Simulation summary

Calculations on MgZnV2O6 in Cm with r2SCAN+U yield a dNN(V–O) of 1.64 angstrom, a dNN(Zn–O) of 1.96 angstrom and a dNN(Mg–O) of 1.99 angstrom.
With r2SCAN+rVV10 shifted to the HSE06 gap, we obtain for C18H13Cl2NO2 in P-1 an absorption threshold for vertical transitions at α = 1 μm⁻¹ of 3.67 eV, a calculated absorption onset relative to the band gap of 0.07 eV, an absorption threshold for vertical transitions at α = 10 μm⁻¹ of 3.77 eV, a direct-transition absorption coefficient α(589 nm) of 0.00 per μm and an ideal PCE at 0.5 μm absorber thickness (direct transitions only) of 0.6 %.
With DFT (r2SCAN), we obtain for SrPd6Ge4 in P-6m2 a main component Vzz of the EFG tensor at Sr of -1.60 ×10²¹ V/m², a η of the EFG at Sr of 0.00, a magnitude of e²qQ/h at the Sr site of 11.8 MHz and a frequency of the uppermost Sr NQR line of 1.97 MHz.
With DFT (r2SCAN), we obtain for D022-TiGa3 in I4/mmm an interband part of Im ε(ω) at a photon energy of 3 eV of 24 and an interband part of Im ε(ω) at a photon energy of 5 eV of 14.